{"compound": "Fe6InGe", "space_group": "P4/mmm", "system": "using the Fe6AlGe cell parameters", "method": "HSE", "calculated band gap [eV]": 0.00}